crystal; symmetry; theory; calculated energy band gap [eV]
LiCs₂SiSe; P-42m; r2SCAN+rVV10; 1.7
ReTa₁₁Y₄O₃₆; P1; r2SCANh; 1.5